wurtzite AlN (P63mc), +1% uniaxial strain along [11-20] | GW (G0W0@PBE) | theoretical energy band gap: 5.7 eV; vs experiment: unstrained AlN (2H, P63mc): band gap = 6.2 eV (direct)
cubic CaF2, +1% biaxial strain in the (111) plane | HSE06@PBE | theoretical energy band gap: 9.8 eV; vs experiment: unstrained CaF2 (Fm-3m): band gap = 12.0 eV (298 K)
Zn3InAlO6 (R3m, No. 160), +2% uniaxial strain along [0001], other dimensions held | PBEsol+U | theoretical energy band gap: 1.7 eV
ordered CsTlBr0.5Cl2.5 (I4mm, No. 107), -1.2% uniaxial strain along [100] | HSE06@PBE | theoretical energy band gap: 1.2 eV